DFT results

Crystal, Symmetry, System, Functional, Remark, Result
BeSiAsP, Cc, "Nb on Si's site, in the growth that favours it most", r²SCAN with HSE06 band edges, -, "defect formation energy ΔHD,q (q = +1, EF = EV) 2.20 eV; defect formation energy ΔHD,q (q = 0, EF = EV) 2.65 eV; defect formation energy ΔHD,q (q = -1, EF = EV) 3.92 eV; defect formation energy ΔHD,q (q = -2, EF = EV) 6.44 eV"
alpha-alumina, R-3c, Zn_Al–V_Al center, HSE06 hybrid DFT, Zn_Al–v_Al(+1) can rearrange into a lower defect; Zn_Al–v_Al can rearrange into a lower defect; the host may rearrange around v_Al(+1); v_Al can rearrange into a lower defect, "binding energy of the complex ((Zn_Al–V_Al)• from Zn_Al× + V_Al•, energy released on pairing) 0.42 eV"
AgCu4Tb, F-43m, "(100) surface plane, outermost layer a half-occupied layer of Ag, subsurface 2 Cu", r2SCAN meta-GGA, -, surface energy 1.50 J/m^2
Ti3TaAl2, P-3m1, "(0001) surface, ending in half a plane of Ti over Al", r2SCAN meta-GGA, -, electron work function 3.34 eV